Calculated properties

At the r2SCAN level, 6H-BaRuO3 shows a formation energy of -2.0 eV/atom.
At the HSEsol level, BaH2 (space group No. 225) shows a formation energy of -0.6 eV/atom. Experiment gives BaH2 (Pnma) a formation enthalpy of -40.9 kcal/mol (298 K).
According to r2SCAN, Ba2Zr6N9 (space group No. 162) has a formation energy of -1.7 eV/atom.
According to revTPSS, Y5Si3 (space group P63/mcm) has a formation energy of -0.8 eV/atom.